Crystal & Symmetry & Case & Method & Remark & Result \\
\hline
Cu$_{6}$Pd$_{2}$AuPt$_{3}$ & I4mm, tetragonal & +1.5% biaxial strain in the (100) plane & r²SCAN & - & strain energy 3.827 meV atom⁻¹; average of the two in-plane principal stresses (tension taken as positive) 2.825 GPa \\
Tl$_{2}$NaKCl$_{8}$ & I$\bar{4}$, tetragonal & -3% uniaxial strain along [100], other dimensions held & r²SCAN & - & strain energy 3.110 meV atom⁻¹; uniaxial tensile stress (negative in compression) -0.982 GPa \\
Al$_{5}$Ni$_{2}$RhCo$_{2}$ & Amm2, orthorhombic & +1% biaxial strain in the (010) plane & PET-OMat-S (machine-learned potential) & - & strain energy 2.498 meV atom⁻¹; average of the two in-plane principal stresses (tension taken as positive) 3.202 GPa \\
alpha-Li$_{3}$Sb & - & +1.2% biaxial strain in the (0001) plane & optB88-vdW & - & strain energy 1.591 meV atom⁻¹; average of the two in-plane principal stresses (tension taken as positive) 0.977 GPa \\
chalcopyrite MgGeP$_{2}$ & - & +2% biaxial strain in the (001) plane & PET-OMat-S (machine-learned potential) & - & strain energy 4.451 meV atom⁻¹; average of the two in-plane principal stresses (tension taken as positive) 1.483 GPa \\
Zn$_{5}$NiTi & P4/mmm, tetragonal & +2.4% biaxial strain in the (001) plane, other dimensions held & PBEsol & doubtful & strain energy 10.40 meV atom⁻¹ \\
Bi-I & - & -2% biaxial strain in the (10-10) plane & PET-OMAD-S (machine-learned potential) & - & strain energy 4.350 meV atom⁻¹; average of the two in-plane principal stresses (tension taken as positive) -0.987 GPa \\
Ba3In2As2P2 & Cm & +0.75% biaxial strain in the (001) plane & r²SCAN & - & strain energy 0.703 meV atom⁻¹; average of the two in-plane principal stresses (tension taken as positive) 0.573 GPa \\
NbTaLa$_{2}$O$_{8}$ & C2, monoclinic & -0.8% biaxial strain in the (100) plane & r²SCAN & - & strain energy 1.215 meV atom⁻¹; average of the two in-plane principal stresses (tension taken as positive) -1.525 GPa \\
Au$_{3}$Cr & Pm$\bar{3}$m, cubic & -1% biaxial strain in the (001) plane & PBEsol & - & strain energy 1.218 meV atom⁻¹; average of the two in-plane principal stresses (tension taken as positive) -1.110 GPa \\
LiNbO3-type TiZnO$_{3}$ & R3c, rhombohedral & +3.6% uniaxial strain along [0001] & PBEsol & - & strain energy 7.423 meV atom⁻¹; uniaxial tensile stress (negative in compression) 6.883 GPa \\
Al$_{2}$CuIr & Cmme, orthorhombic & -1.6% uniaxial strain along [010] & PET-OMat-S (machine-learned potential) & - & strain energy 3.014 meV atom⁻¹; uniaxial tensile stress (negative in compression) -4.472 GPa \\
OsRu$_{3}$Te$_{4}$Se$_{4}$ & C2/m, monoclinic & +0.75% uniaxial strain along [100] & r²SCAN & - & strain energy 0.490 meV atom⁻¹; uniaxial tensile stress (negative in compression) 1.046 GPa \\
IrBiSe & P213 & +1.6% uniaxial strain along [111], other dimensions held & SevenNet-l3i5 (machine-learned potential) & - & strain energy 2.703 meV atom⁻¹; uniaxial tensile stress (negative in compression) 2.465 GPa \\
SnSi$_{4}$C & Imm2, orthorhombic & -3.6% biaxial strain in the (001) plane & PBEsol & doubtful & strain energy 25.26 meV atom⁻¹ \\
KRbH$_{2}$I$_{4}$ & I422, tetragonal & +1.5% uniaxial strain along [100] & PBEsol & - & strain energy 0.289 meV atom⁻¹; uniaxial tensile stress (negative in compression) 0.208 GPa \\
Y$_{2}$C$_{3}$N$_{6}$ & C2/m, monoclinic & +2% uniaxial strain along [010], other dimensions held & PBEsol & - & strain energy 1.813 meV atom⁻¹; uniaxial tensile stress (negative in compression) 2.547 GPa \\
TaNb2Mo3 & P2/m & -1.5% biaxial strain in the (001) plane & PET-MAD-S 1.6 (machine-learned potential) & - & strain energy 4.945 meV atom⁻¹; average of the two in-plane principal stresses (tension taken as positive) -3.120 GPa \\
Ga$_{2}$In$_{2}$STe$_{5}$ & Cm, monoclinic & +4.5% biaxial strain in the (100) plane, other dimensions held & r²SCAN & - & strain energy 23.11 meV atom⁻¹; average of the two in-plane principal stresses (tension taken as positive) 2.277 GPa \\
Ru$_{3}$NbO$_{8}$ & C2/m, monoclinic & -1% biaxial strain in the (001) plane & SevenNet-l3i5 (machine-learned potential) & - & strain energy 1.230 meV atom⁻¹; average of the two in-plane principal stresses (tension taken as positive) -1.709 GPa \\
C$_{2}$H$_{6}$N$_{10}$O$_{2}$ & P$\bar{1}$, triclinic & -1% biaxial strain in the (001) plane & rVV10 & - & strain energy 0.384 meV atom⁻¹; average of the two in-plane principal stresses (tension taken as positive) -0.734 GPa \\
IrRuO$_{4}$ & Pmn2$_{1}$, orthorhombic & +2.4% biaxial strain in the (001) plane & PBEsol & - & strain energy 11.82 meV atom⁻¹; average of the two in-plane principal stresses (tension taken as positive) 7.730 GPa \\
vacancy-ordered double perovskite Cs2TeBr6 & Fm-3m & +0.75% uniaxial strain along [001] & PBEsol & - & strain energy 0.052 meV atom⁻¹; uniaxial tensile stress (negative in compression) 0.095 GPa \\
CrRuIrGa & R3m & +1% uniaxial strain along [1-100] & PBEsol & - & strain energy 1.431 meV atom⁻¹; uniaxial tensile stress (negative in compression) 3.417 GPa \\